Computed values

2H-molybdenum(IV) telluride in P63/mmc, #194
functional: r²SCAN+rVV10
theoretical density: 7.54 g/cm3
crystal binding energy relative to isolated atoms: 3.94 eV/atom
measured: density 7.7 g/cm³, cohesive energy 4.05 eV per atom (heats of formation)